Calculated properties

compound  space group  system  theory  remark  equilibrium activation energy Q for diffusion via Hf vacancies in the Hf-rich limit, measured from its lowest-energy site [eV]  equilibrium activation energy Q for diffusion via Hf vacancies in the C-rich limit, measured from its lowest-energy site [eV]
cubic hafnium monocarbide  Fm-3m  tungsten impurity atoms dissolved, rich limits from the elemental reference phases or the onset of spontaneous vacancy formation, neglecting secondary compound phases  r2SCAN  this method missed its lab check; this route is in doubt  13.69  12.25